First-principles data

Calculations on an O atom (bonded to 3 In and 1 Zn; 3.17 Å from the defect) at an O vacancy (charge +2; the missing O was bonded to 2 In and 1 Ga; nearest metals Ga at 2.1 Å, In at 2.4 Å, In at 2.4 Å, In at 3.5 Å and Ga at 3.7 Å) in a-InGaZnO (In:Ga:Zn = 3:2:1) with LAK on r²SCAN geometries (remark: such values missed their lab check; a learned potential made the glass) yield a quadrupole coupling C_Q of ¹⁷O of -3.35 MHz.
With HSE06 on r²SCAN geometries, we obtain for an O atom (bonded to 1 In, 1 Ga and 1 Zn at 1.82 to 2.06 Å) (the 2nd highest in coupling of 3 such) in amorphous In-Ga-Zn oxide (In:Ga:Zn = 1:3:6) (defect-free, quenched sample 7) (remark: such values missed their lab check; a learned potential made the glass) a quadrupole coupling C_Q of ¹⁷O of 5.66 MHz.
With r²SCAN, we obtain for an O atom (bonded to 2 In and 1 Ga; 3.00 Å from the defect) at interstitial H (charge -1; as H on metal; nearest metals In at 1.7 Å, In at 2.1 Å, In at 2.9 Å, Ga at 3.0 Å and In at 3.6 Å) in amorphous In-Ga-O with In:Ga = 3:1 (remark: such values missed their lab check; a learned potential made the glass; usually not the lowest form at this charge; includes a lasting rearrangement of the glass) a quadrupole coupling C_Q of ¹⁷O of 4.89 MHz and a field-gradient asymmetry η of 0.59.
With r²SCAN, we obtain for an O atom (neighbours Ga at 1.96 Å (which has 5 O), In at 2.11 Å (6 O), In at 2.19 Å (6 O), In at 2.27 Å (5 O); 2.09 Å from the defect) at an O vacancy (charge 0; the missing O was bonded to 2 In and 2 Ga; nearest metals Ga at 1.3 Å, In at 1.9 Å, In at 2.2 Å, Ga at 2.6 Å and Ga at 3.6 Å) in amorphous In-Ga-O with In:Ga = 1:1 (remark: such values missed their lab check; a learned potential made the glass; the sign means little, as η is near 1) a quadrupole coupling C_Q of ¹⁷O of -3.08 MHz and a field-gradient asymmetry η of 0.90.